[HSE06 on r2SCAN geometries] amorphous Ga-Zn oxide (Ga:Zn = 1:1), Zn atom (neighbours O at 1.90, 1.95, 2.02 and 2.02 Å; nearest metal Ga at 2.81 Å; 2.21 Å from the defect) at an O vacancy (charge +2; the missing O was bonded to 1 Ga and 2 Zn; nearest metals Ga at 1.8 Å, Zn at 2.1 Å, Zn at 2.2 Å, Ga at 3.2 Å and Zn at 3.5 Å) (remark: such values missed their lab check; a learned potential made the glass): quadrupole coupling C_Q of ⁶⁷Zn = -16.2 MHz, field-gradient asymmetry η = 0.83
[harmonic transition-state theory on RPBE//rev-vdW-DF2] the reaction Mo(CH2CHCH2)Cp(CO)2* → Mo(CH2CHCH2)Cp(CO)* + CO* on Mo(321) (remark: the barrier may be far too high, as the path may not begin at the reactant's lowest pose): log10 of the forward rate constant in s⁻¹ (200 °C) = 2.4, log10 of the forward rate constant in s⁻¹ (300 °C) = 4.5, log10 of the forward rate constant in s⁻¹ (400 °C) = 5.9, log10 of the backward rate constant in s⁻¹ (300 °C, per site at unit coverages) = -6.2, log10 of the reaction probability per collision from the gas (300 °C) = 0.0
[RPBE] hexagonal SiC (silicon carbide) (P63mc), 4H polytype, in compression along [2-1-10], other stresses relaxed (remark: past the first instability in r2SCAN): true compressive stress (at 21% compressive strain) = 122.3 GPa, true compressive stress (at 22% compressive strain) = 115.7 GPa
[r2SCAN ΔSCF] quartz (silicon dioxide) (P3221), carbon–hydrogen complex (C_Si–H_i), charge +1, atom: C with 3 O at 1.28 to 1.29 Å, part of the defect (remark: such values missed their lab check; less sure, as charge may have moved towards the hole): core-level C 1s binding-energy shift (relative to C on Si's site at charge 0) = 1.11 eV, final-state (screening) part of the C 1s shift (relative to C on Si's site at charge 0) = -0.12 eV
[DD-RSH-CAM] cubic MgO (magnesia) (Fm-3m), aluminum on the magnesium site (remark: this method missed its lab check): highest stable charge = 1 e, lowest stable charge = 0.00 e
[r2SCAN+rVV10] (Mg, Hf)-codoped w-GaN with Mg on 4.17% and Hf on 4.17% of cation sites, stress-free, one quasi-random Ga44Mg2Hf2N48 cell: volume per cation site = 23.01 Å³, c/a ratio = 1.621, mean internal parameter u = 0.3779
[ωB97X-D3(BJ)] gaseous Ga(O)H, name: hydridooxogallium: Ga-O distance = 1.636 Å, Ga-H distance = 1.519 Å, H-Ga-O angle = 180 degrees
[PBE0-D3(BJ)] gaseous Li(acnac), acnac: 4-methylamino-3-penten-2-onato: dipole moment = 2.73 D, HOMO energy = -5.41 eV, calculated HOMO-LUMO gap = 4.97 eV, zero-point energy = 404.5 kJ/mol, standard entropy at 298 K = 403 J/(mol K), harmonic wavenumber of the strongest infrared band = 1565 cm-1
[r2SCAN ΔSCF] a-SiO2 between two TiN(001) contacts (1.7 extra O/nm²), Si atom (bonded to 4 O at 1.61 to 1.65 Å; 3.6 Å into the amorphous SiO2 from the electrode's outer plane) in a stack (remark: atoms' shifts narrowly missed their lab check; one small model of the interface; the shift's zero is unsure by a few tenths of an eV; the frozen core made Si's shifts 12% too large in test molecules): core-level Si 2p binding-energy shift (relative to the mean line 3 to 5.5 Å from the metal in the amorphous SiO2) = -0.49 eV
[r2SCAN+rVV10] polar orthorhombic (Pca21) HfO2 with Sr on 3.12% of the cation sites and compensating vacancies on 1.56% of the O sites, (001) film at -3% biaxial strain, one quasi-random Hf31SrO63 cell, uniform polarization reversal with oxygen crossing the cation planes, through Pbcm: volume per cation site (at the transition state) = 32.03 Å³, calculated band gap (at the transition state) = 3.88 eV
[PBEsol on HSE06 geometries] wurtzite gallium(III) nitride, vacancy–hydrogen complex (V_N–H_i), charge +1, spin 1/2, about Cs symmetry, nucleus: Ga with 4 N at 1.94 to 1.95 Å, 3.12 Å from the atom with the most spin, mean of 2 alike (remark: this charge is never the stable one; the sign means little, as η is near 1): quadrupole coupling eQVzz/h of ⁶⁹Ga = 5.35 MHz
[r2SCAN] a-In–Ga–Zn–O with cation ratio In:Ga:Zn = 1:2:1, O atom (bonded to 2 In and 1 Ga at 1.86 to 2.16 Å), defect-free, quenched sample 2 (remark: such values missed their lab check; a learned potential made the glass): quadrupole coupling C_Q of ¹⁷O = 5.10 MHz, field-gradient asymmetry η = 0.47